| compound | symmetry | theory | G [GPa] | Young's modulus [GPa] |
|---|---|---|---|---|
| Mg6NiO8 | Fm-3m | r2SCAN+U | 116 | 279 |